Simulation summary

DFT (PBEsol) run on LaVNiP2 (space group I-4m2) finished: unit-cell parameter a = 3.824 angstrom, unit-cell parameter c = 11.34 angstrom
SevenNet-l3i5 (machine-learned potential) run on BaRhCu2 (space group R3m), Cs substituting for Ba, 1 in 8 finished: energy of substitution = 1.64 eV
HSE12s run on Cu2HgGeSSe3 (space group Cm), (010) surface plane, 12.1 Å slab finished: calculated direct band gap = 1.372 eV
DFT (PBEsol) run on FeRu3Ga4 (space group P4/mmm) finished: calculated band-gap energy = 0.00 eV
DFT (r2SCAN) run on LaCuZnGa2 (space group I-4m2), Li substituting for Cu, 1 in 5 finished: N(E) within ~0.4 eV of E_F = 0.396 states/eV per atom
r2SCAN+rVV10 run on MgCo2BiO6 (space group R3), neutral missing cobalt atom (v_Co) (site 1 of 2), supercell size: 40 atoms, reference: pure elements finished: ΔE_f = 3.30 eV
MACE-MPA-0+D3(BJ) (machine-learned potential) run on Zn2AlGa3Se8 (space group R-3m) finished: V/N = 21.4 Å^3/atom
DFT (PBEsol) run on Sr3ZnIn (space group Cmcm), (001) surface plane, 5.6 Å slab finished: N(E) within ~0.2 eV of E_F = 0.795 states/eV per atom
DFT (r2SCAN) run on Al2In4PAs5 (space group P1) finished: V/N = 26.0 Å^3/atom
DFT (r2SCAN) run on RuRhCoAl3 (space group P4mm), germanium replacing aluminum (Ge_Al) (next to 4 Rh and 4 Ru), site fraction 1/12 finished: energy of substitution = 1.06 eV
DFT (r2SCAN) run on Sc5Sn3 (space group P63/mcm) finished: N(E) within ~0.4 eV of E_F = 0.668 states/eV per atom
vdW-DF2 run on MgPt2In, (100) thin film, thickness ≈ 8 Å, indexed as {110} in the underlying tetragonal cell, Cd substituted for the outermost In finished: calculated band-gap energy = 0.00 eV
DFT (r2SCAN) run on TiTa2Si2 (space group P4/mbm), (100) surface plane, 13.2 Å slab finished: calculated band-gap energy = 0.00 eV
PET-OMAD-S (machine-learned potential) run on Mg5GaSn (space group P4/mmm), aluminum replacing gallium (Al_Ga), site fraction 1/8 finished: energy of substitution = 0.66 eV
DFT (r2SCAN) run on Sr4MgZn3 (space group Pmm2) finished: unit-cell parameter a = 4.713 angstrom, unit-cell edge length b = 4.730 angstrom, unit-cell parameter c = 11.97 angstrom
DFT (r2SCAN) run on Y2CuSe (space group Cmcm) finished: enthalpy of formation = -1.16 eV atom⁻¹